r²SCAN+rVV10 gives a polar o-phase (Pca21) HfO2 (111) film with 6 layers of metal ions and vacuum on both sides (polar axis c, with 1 × (OH⁻ added on the positive face and H⁺ added on the negative face), doped with 2 N for O and 1 O vacancy per 45 Å² cell, dopants in the outermost cation layer at the polarization's negative face) (remark: this method missed its lab check; includes a lasting rearrangement of the host; the doped film is only metastable with the dopants in the middle) a ΔE_seg referenced to the centre of the slab (negative favours segregation) of -0.851 eV per N.
one-shot HSE06 on r²SCAN+rVV10 orbitals and geometries gives an unsupported (-111) nanosheet comprising 6 cationic layers of m-ZrO2 (P21/c) (with 2 H2O taken up on each face, doped with 2 N for O and 1 O vacancy per 44 Å² cell, dopants in the second cation layer) (remark: the same calculation in r2SCAN+rVV10 missed its lab check) a ΔE_seg referenced to the centre of the slab (negative favours segregation) of -0.013 eV per N.
one-shot HSE06 on r²SCAN+rVV10 orbitals and geometries predicts that an unsupported (111) nanosheet comprising 6 cationic layers of m-Hf0.5Zr0.5O2 (P21/c) (Hf and Zr in alternate planes, bare, doped with 2 N for O and 1 O vacancy per 49 Å² cell, dopants in the outermost cation layer) (remark: the same calculation in r2SCAN+rVV10 missed its lab check) has a ΔE_seg referenced to the centre of the slab (negative favours segregation) of -0.521 eV per N.
r²SCAN+rVV10 predicts that a free-standing La2O3 (0001) thin film of 6 cation layers (hexagonal, P-3m1) (indexed on a 3.9 × 3.9 × 6.1 Å cell, 2×2 cell, bare, doped with 2 N for O and 1 O vacancy per 53 Å² cell, dopants in the outermost cation layer) (remark: this method missed its lab check) has a ΔE_seg referenced to the centre of the slab (negative favours segregation) of -0.242 eV per N.